First-principles data

Within HSE06, interstitial F in zinc-blende GaAs in F-43m (remark: a lower state may be missing; this method missed its lab check) is found to have a highest stable charge of 1 e and a lowest stable charge of -1 e. Within DD-RSH-CAM, H replacing O (HO) in rutile GeO2 in P42/mnm (remark: a lower state may be missing; a charge may not be stable; a further charge may be stable; this method missed its lab check) is found to have a highest stable charge of 1 e and a lowest stable charge of -1 e. H at an interstitial site (H(i)) in orthorhombic Si2CN4 in Aea2 was studied in r2SCAN with HSE06 band edges (remark: a lower state may be missing), where its highest stable charge equals 1 e and its lowest stable charge equals -1 e. Nb replacing Zr (NbZr) in rhombohedral TiZrPb2O6 in R3m was studied in DD-RSH-CAM (remark: this method missed its lab check), where its highest stable charge equals 1 e. Zr replacing Ga (ZrGa) in monoclinic ordered Ga0.125Al0.875N in Cm (alloy with an ordered atomic arrangement) was studied in DD-RSH-CAM (remark: a lower state may be missing; a further charge may be stable; this method missed its lab check), where its highest stable charge equals 1 e and its lowest stable charge equals -1 e. Ti at an interstitial site (Ti(i)) in wurtzite CdS in P63mc was studied in r2SCAN+rVV10 with HSE06 band edges (remark: a lower state may be missing; a further charge may be stable), where its highest stable charge equals 3 e and its lowest stable charge equals 0.00 e. P replacing In (PIn) in rhombohedral GaInZnO4 in R3m was studied in HSE06 (remark: a further charge may be stable), where its highest stable charge equals 2 e and its lowest stable charge equals 0.00 e. Within DD-RSH-CAM, Ti on Al's site in zinc-blende AlP in F-43m (remark: this method missed its lab check) is found to have a highest stable charge of 1 e and a lowest stable charge of -1 e. Pb replacing C (PbC) in 4H-SiC (Wyckoff 2b site, 4-fold coordinated by Si, mean neighbour distance 1.88 Å) was studied in DD-RSH-CAM, where its highest stable charge equals 3 e and its lowest stable charge equals 0.00 e. Within r2SCAN+rVV10 with HSE06 band edges, Cl at an interstitial site (Cl(i)) in B3 AlSb (remark: a lower state may be missing) is found to have a highest stable charge of 1 e and a lowest stable charge of -1 e. Within HSE06, Zn at an interstitial site (Zn(i)) in α-Si3N4 (remark: a lower state may be missing; a further charge may be stable; this method missed its lab check) is found to have a highest stable charge of 2 e. Na at an interstitial site (Na(i)) in monoclinic Al3YN4 in Cm (alloy with an ordered atomic arrangement) was studied in r2SCAN with HSE06 band edges (remark: a lower state may be missing; a further charge may be stable), where its highest stable charge equals 1 e and its lowest stable charge equals 0.00 e. Fe at an interstitial site (Fe(i)) in cubic MgO in Fm-3m was studied in DD-RSH-CAM (remark: a lower state may be missing; this method missed its lab check), where its highest stable charge equals 3 e and its lowest stable charge equals -1 e. Within HSE06, Ta replacing B (TaB) in cubic BP is found to have a highest stable charge of 2 e and a lowest stable charge of 0.00 e. Within DD-RSH-CAM, Zn at an interstitial site (Zn(i)) in 3R-MoS2 in R3m (remark: a further charge may be stable; a lower state may be missing; this method missed its lab check) is found to have a highest stable charge of 2 e and a lowest stable charge of 0.00 e. Al at an interstitial site (Al(i)) in orthorhombic Si2ON2 in Cmc21 was studied in HSE06 (remark: a lower state may be missing; this method missed its lab check), where its highest stable charge equals 3 e and its lowest stable charge equals -3 e. Within r2SCAN with HSE06 band edges, Nb replacing Zr (NbZr) in tetragonal ZrO2 (remark: this method missed its lab check) is found to have a highest stable charge of 1 e and a lowest stable charge of -1 e. Within HSE06, W replacing Zn (WZn) in sphalerite ZnSe is found to have a highest stable charge of 2 e and a lowest stable charge of 0.00 e. Br replacing O (BrO) in rutile SnO2 was studied in HSE06 (remark: a further charge may be stable; this method missed its lab check), where its highest stable charge equals 1 e and its lowest stable charge equals 0.00 e. A substitutional Ba dopant (BaGe) in diamond-cubic Ge was studied in HSE06 (remark: a further charge may be stable; this method missed its lab check), where its highest stable charge equals 0.00 e. Ta at an interstitial site (Ta(i)) in w-InN was studied in HSE06 (remark: a lower state may be missing; a further charge may be stable; the guest may have taken a host atom's site; this method missed its lab check), where its highest stable charge equals 5 e. Within HSE06, P on W's site in WO3 in P21/c (remark: not checked against measurements) is found to have a highest stable charge of 3 e and a lowest stable charge of -1 e. Within r2SCAN with HSE06 band edges, S replacing O (SO) in tetragonal TiBaO3 in P4mm (Wyckoff 1b site, 2-fold coordinated by Ti, mean neighbour distance 2.05 Å) (remark: the perfect host is probably unstable at 0 K) is found to have a highest stable charge of 3 e and a lowest stable charge of 0.00 e. W at an interstitial site (W(i)) in ferroelectric orthorhombic HfO2 was studied in HSE06 (remark: a lower state may be missing; a further charge may be stable; this method missed its lab check), where its highest stable charge equals 6 e and its lowest stable charge equals 0.00 e.